Simulation summary

vdW-DF run on HfTiSnPtSe8 (P2/m) finished: density of states N(E) averaged over approximately EF ± 0.4 eV = 0.360 states/eV per atom